crystal  method  remark  result
C2/m NbAs2(20-1) on I-42d CdSiAs2(110)  r2SCAN+rVV10  this method failed a lab check: work of separation  separation work 1.18 J/m2
I-42d magnesium germanium phosphide (110)/F-43m aluminum phosphide (110)  r2SCAN+rVV10  -  separation work 2.01 J/m2; shortest distance across the interface 2.33 Å; potential step due to the interface dipole -0.323 eV
Pnma LaAsTe(001)/P-3m1 Ag₂BaS₂(0001)  r2SCAN+rVV10  -  separation work 1.17 J/m2; shortest distance across the interface 2.50 Å; potential step due to the interface dipole -0.292 eV
Im-3m sodium(110)/Cmcm CaAg(010)  r2SCAN+rVV10  -  separation work 0.628 J/m2; shortest distance across the interface 3.28 Å; contact potential difference Φ(Na) − Φ(CaAg) 0.148 eV